Simulation summary

We ran rev-vdW-DF2 on the band of the Hf-Cl stretch of Cl bonded to Hf (2 modes per cell) at the reacting site after the step O-HfCl3* + MeNH2 → O-HfCl2(NHMe)* + HCl (earlier: HfCl4 binds at O-H and loses Cl as HCl) on low-cristobalite SiO2(101) (single-silanol coverage: 4.9 nm⁻²) (cell area 1.6 nm²) (remark: not checked against measurements; the product may have lower forms; less sure, as it couples to atoms that were held) and found that its IR band intensity per simulation cell (electric field along the surface normal) is 27 km/mol.